Calculated properties

We ran r²SCAN on BRu<sub>6</sub>W<sub>2</sub> (space group Fm-3m) and found that its reflectivity at 450 nm is 63 %, its reflectivity at 550 nm is 69 %, its reflectivity at 633 nm is 68 % and its reflectivity at 650 nm is 69 %.